Calculated properties

With r²SCAN, we obtain for KSc5As4Te2 (P-3m1) a calculated bandgap of 0.00 eV.

Calculations on Lu2Hf2O7 (Cm) (start: r²SCAN) with GW (G0W0@r2SCAN) yield a calculated bandgap of 5.88 eV.

With r²SCAN, we obtain for Y2Co3NiSi4 (P-4m2) a calculated bandgap of 0.00 eV.

Calculations on RuOF2 (Cmmm) with HSE yield a calculated bandgap of 2.35 eV.

Calculations on TiSi17N24 (Pm) with r²SCAN yield a calculated bandgap of 2.46 eV.

Calculations on Li7ScHf2N6 (P-31m) with r²SCAN yield a calculated bandgap of 2.09 eV.

With r2SCAN+rVV10, we obtain for KPdVO4 (C2/m) a calculated bandgap of 1.56 eV.

With HSE, we obtain for Bi3Ga5O12 (Ia-3d) a calculated bandgap of 4.41 eV.